Cu4SiZn in Cmcm
functional: r2SCAN
Cu 3d orbital occupancy per atom: 9.7
EF-referenced center of mass of the occupied Cu 3d partial DOS: -3.54 eV
Zn 3d orbital occupancy per atom: 10
EF-referenced center of mass of the occupied Zn 3d partial DOS: -7.34 eV
Si 3p orbital occupancy per atom: 3.4
EF-referenced center of mass of the occupied Si 3p partial DOS: -4.28 eV

C14H8Cl4N2OS in P-1
functional: r2SCAN+rVV10
N 2p orbital occupancy per atom: 3.7
normalized first moment of the occupied N 2p projected density of states about the VBM: -6.32 eV
S 3p orbital occupancy per atom: 4.4
normalized first moment of the occupied S 3p projected density of states about the VBM: -1.23 eV
Cl 3p orbital occupancy per atom: 5.0
normalized first moment of the occupied Cl 3p projected density of states about the VBM: -3.36 eV

C2Ti4Zn in Cmcm
functional: r2SCAN
Ti 3d orbital occupancy per atom: 2.9
EF-referenced center of mass of the occupied Ti 3d partial DOS: -1.97 eV
Zn 3d orbital occupancy per atom: 9.9
EF-referenced center of mass of the occupied Zn 3d partial DOS: -7.25 eV
C 2p orbital occupancy per atom: 3.4
EF-referenced center of mass of the occupied C 2p partial DOS: -3.17 eV

EuF8HfLi2 in I-4
functional: r2SCAN
F 2p orbital occupancy per atom: 5.6
normalized first moment of the occupied F 2p projected density of states about the VBM: -8.38 eV

CaPd3Sb4Sr2 in P-4m2
functional: r2SCAN+rVV10
Pd 4d orbital occupancy per atom: 9.4
EF-referenced center of mass of the occupied Pd 4d partial DOS: -3.07 eV
Sb 5s orbital occupancy per atom: 1.7
EF-referenced center of mass of the occupied Sb 5s partial DOS: -9.35 eV
Sb 5p orbital occupancy per atom: 4.0
EF-referenced center of mass of the occupied Sb 5p partial DOS: -2.75 eV

La3PdRu2 in P4/mmm
functional: r2SCAN
La 5d orbital occupancy per atom: 2.2
EF-referenced center of mass of the occupied La 5d partial DOS: -2.05 eV
La 4f orbital occupancy per atom: 0.2
EF-referenced center of mass of the occupied La 4f partial DOS: -1.40 eV
Ru 4d orbital occupancy per atom: 7.4
EF-referenced center of mass of the occupied Ru 4d partial DOS: -1.47 eV

AuS3SnTl in P2_1/m
functional: r2SCAN+rVV10
Tl 6s orbital occupancy per atom: 1.9
normalized first moment of the occupied Tl 6s projected density of states about the VBM: -4.32 eV
Tl 6p orbital occupancy per atom: 1.0
Au 5d orbital occupancy per atom: 9.5
normalized first moment of the occupied Au 5d projected density of states about the VBM: -3.49 eV
Sn 5s orbital occupancy per atom: 1.2

CaNi2Si in Cmcm
functional: r2SCAN
Ni 3d orbital occupancy per atom: 9.0
EF-referenced center of mass of the occupied Ni 3d partial DOS: -2.05 eV
Si 3p orbital occupancy per atom: 3.5
EF-referenced center of mass of the occupied Si 3p partial DOS: -3.75 eV

BaGaIn in P-6m2
functional: r2SCAN
Ga 4s orbital occupancy per atom: 1.2
EF-referenced center of mass of the occupied Ga 4s partial DOS: -6.13 eV
Ga 4p orbital occupancy per atom: 2.6
EF-referenced center of mass of the occupied Ga 4p partial DOS: -1.81 eV

C2La2O in C2/c
functional: r2SCAN
O 2p orbital occupancy per atom: 4.8
EF-referenced center of mass of the occupied O 2p partial DOS: -4.19 eV

BiPr2Rb3S6 in C2/m
functional: r2SCAN+rVV10
S 3p orbital occupancy per atom: 4.9
normalized first moment of the occupied S 3p projected density of states about the VBM: -1.28 eV

Cu3Sc2 in Cmce
functional: r2SCAN
Sc 3d orbital occupancy per atom: 1.9
EF-referenced center of mass of the occupied Sc 3d partial DOS: -1.85 eV
Cu 3d orbital occupancy per atom: 9.7
EF-referenced center of mass of the occupied Cu 3d partial DOS: -3.43 eV